First-principles data

compound; space group; system; method; result
RbAg2SbS4; P3221; on the r2SCAN+rVV10 structure; G0W0 from r²SCAN; theoretical band gap 2.10 eV
K2LiMnP2; Ibam; -; r²SCAN+SOC; "magnetic anisotropy constant 0.10 MJ/m³; magnetic anisotropy energy 0.091 meV per magnetic atom; magnetic anisotropy field 0.79 T; magnetic hardness parameter 1.08; bound on the energy product 22 kJ/m³"
CuIrSiS4; Imma; 193Ir Mössbauer spectrum; DFT (r2SCAN); "quadrupole splitting (Ir) -1.37 mm/s; field gradient Vzz (Ir) -8.53 ×10²¹ V/m²; field gradient's asymmetry (Ir) 0.52"
SrYAu2; P4/mmm; 197Au Mössbauer spectrum; DFT (r2SCAN); "quadrupole splitting (Au) -0.53 mm/s; field gradient Vzz (Au) -5.02 ×10²¹ V/m²; field gradient's asymmetry (Au) 0.00"